monoclinic O5 Sn2 W1 in C2/m was studied in DFT (r2SCAN), where its calculated Kane parameter Ep for the transition across the lowest direct bandgap equals 0.04 eV.

Within r2SCAN+rVV10, monoclinic Br3 F1 in Cm is found to have a calculated Kane parameter Ep for the transition across the lowest direct bandgap of 0.06 eV.

Hg2CdSnF6 in Pnnm was studied in DFT (r2SCAN), where its calculated Kane parameter Ep for the transition across the lowest direct bandgap equals 0.70 eV.

monoclinic Au1 Cl4 Tl1 in C2/c (gap: HSE06, wavelength: 589, thickness: 500) was studied in r2SCAN+rVV10, where its calculated Kane parameter Ep for the transition across the lowest direct bandgap equals 0.00 eV.

monoclinic Ba1 S3 Sb1 in P2_1/c was studied in DFT (r2SCAN), where its calculated Kane parameter Ep for the transition across the lowest direct bandgap equals 0.24 eV.

MgIn2Te4 in I-4 was studied in r2SCAN+rVV10, where its calculated Kane parameter Ep for the transition across the lowest direct bandgap equals 6.98 eV and its calculated absorption onset offset E_onset − Eg equals 0.05 eV.

demicheleite-(I) (BiSI) in Pnma was studied in r2SCAN+rVV10, where its calculated Kane parameter Ep for the transition across the lowest direct bandgap equals 1.19 eV and its calculated absorption onset offset E_onset − Eg equals 0.03 eV.

Within DFT (r2SCAN), Hg3GaSn2F9 in P-1 is found to have a calculated Kane parameter Ep for the transition across the lowest direct bandgap of 0.68 eV.